DFT results

SrPd3Zn2 [P-3m1] by r2SCAN → ΔHf -0.57 eV/atom
KPd₂Te₃ [R-3m, rhombohedral] by r2SCAN+rVV10 → volumetric mass density 6.02 g/cm³, ΔE vs. competing phases 6 meV/atom, cohesive energy 3.48 eV/atom
Ra3Al2Si2 [Immm] by r2SCAN → total magnetic moment per atom 0.00 μB per atom
Cs₂AuScI₆ [Fm-3m, cubic] by r2SCAN+rVV10 → electron effective mass for density of states calculations 0.75 m₀, lightest principal electron mass 0.40 m₀, heaviest principal electron mass 0.40 m₀, energy of the next band above the CBM at the same k-point, relative to the CBM 0.77 eV, hole density-of-states effective mass 4.86 m₀, smallest principal effective mass of holes 0.60 m₀